With r2SCAN+rVV10, we obtain for Al0.75Sc0.25N in the zinc blende structure with zinc occupying 18.8% of the cation sites and compensating vacancies at 6.25% of the nitrogen sites (zero pressure, one Al27Sc12Zn9N45 SQS) a Q_Bader(Al), mean of 2.48 e, a Q_Bader(Sc), mean of 1.85 e, a Q_Bader(Zn), mean of 0.97 e and a Q_Bader(N), mean of -2.17 e.

Calculations on Mg on Si's site next to interstitial H in β-Si3N4 [P63/m] (charge -1, C1 symmetry, local vibrational mode: the 3rd highest of 3 found about its light atoms, mostly of atoms other than the defect's H, in a phonon gap) with PBEsol at r2SCAN's lattice (remark: its lab check passed, but had no case like this; further local modes may be missing; may lie within the host's longitudinal optical band) yield a harmonic frequency of 760 cm⁻¹.

With a mean-field microkinetic model on optB88-vdW//rev-vdW-DF2 (worse than guessing on published processes), we obtain for IrSi-on-IrSi(011) thermal ALD (Si termination, b < a < c, Ir(acac)(CO)2 precursor, then Si3H8 co-reactant) (doses: 10 Pa for 2 s then 100 Pa for 10 s, with 5 s purges, acac: acetylacetonate) (remark: this model missed its lab check; growth from the precursor alone may be false; the precursor already loosens a ligand as it lands; the model has no sink for the precursor's carbon, so any that stays limits growth; saturation is unsure, as dense layers rebuild the surface; self-limited growth, off the film's composition, with solid SiO2 favoured; the amount may depend on the film's assumed reach) a net Ir atom uptake per ALD cycle at 400 °C of 28 atoms/nm² and a net Si atom uptake per ALD cycle at 400 °C of 47 atoms/nm².

Calculations on the Ge-O bond-breaking step in wet etching of GeO2 (modeled by the Ge(OGeH3)(OH)2-OGeH3 cluster) by liquid water (associative pathway in pure water, 3 extra explicit H2O) with PBE0-D3(BJ)/SMD//B3LYP-D4 (remark: this method missed its lab check; in ωB97M-V/SMD it lies below a neighboring minimum, so is no barrier from that side) yield a ΔG_TS1 relative to the sum of the isolated reactants (Ge–O bond making, T = 25 °C) of 35.2 kJ/mol, a Gibbs energy ΔG at 25 °C of transition state 2 (2 hydrogen transfers) referenced to infinitely separated reactants of 55.9 kJ/mol and a relative Gibbs energy of the third transition state (hydrogen transfer, 25 °C, separated reactants = 0) of 58.1 kJ/mol.

With ωB97X-D3(BJ), we obtain for gaseous BHI2 (name: diiodoborane) a zero point energy (ZPE) of 0.359 eV.

With HSE06-D3(BJ) on r2SCAN+rVV10 geometries, we obtain for a bilayer of MoSSe (S-Mo-Se from the bottom) in AbA CaC stacking (registry given bottom first, anions in caps) (remark: not checked against measurements; sensitive to the layer spacing, which this method didn't relax) a relative energy with respect to AbA BcB stacking of 10.81 meV per unit cell.

With r2SCAN+rVV10, we obtain for rutile-type TiO2 with 2 substitutional Y on the Ti sublattice and 2 interstitial Li per 8-formula-unit cell (lowest arrangement found, stress-free, space group Ima2, the ideal rutile cell's axes a ≤ b) (remark: not checked against measurements; functionals disagree on how polar it is; undoped rutile TiO2 comes out much too soft; includes local shifts around the defects) an average polar displacement of Ti along a of 0.000 Å, a b component of the average Ti polar displacement of 0.000 Å and an avg. Ti polar shift ∥ c of 0.108 Å.

With PBEsol on HSE06 geometries, we obtain for Al on Zn's site next to a vacancy of In in InGaZnO4 [P2/m] (Ga and Zn ordered in rows, charge -1, spin 1/2, on the In site with 6 O at a mean 2.19 Å, about Cs symmetry, nucleus: In with 6 O at 2.10 to 2.28 Å, 2.22 Å from the atom with the most spin, mean of 2 alike) an e²Qq/h of ¹¹⁵In of 135 MHz and a local spin population from Voronoi analysis of -0.004 electrons.